Computed values

an adlayer of Cp on Al/Cu-terminated η2-CuAl(001) (axes b < c < a), 1.23 nm² cell by rev-vdW-DF2 => work function (5.7 per nm²) 4.54 eV, mean Bader charge per adsorbate (5.7 per nm²) -0.67 e
TiCl4 adsorbed on Al-terminated γ-TiAl(110) precovered with 6.6 C2H5 per nm², supercell area of 1.37 nm² by RPBE//rev-vdW-DF2 (remark: the same calculation in rev-vdW-DF2 missed its lab check on clean surfaces; the surface itself rearranges; may include the slab's own magnetism; the program warned about an electronic state; an adsorbed state may be short-lived; may include a further rebuilding of the surface) => adsorption energy (negative if bound) 0.17 eV